Calculated properties

formula	symmetry	system	functional	density of states within about 0.4 eV of the Fermi level [states/eV per atom]
cubic Ti3Pt	Pm-3n	In(Ti), 1 of 24 replaced	BLYP	1.211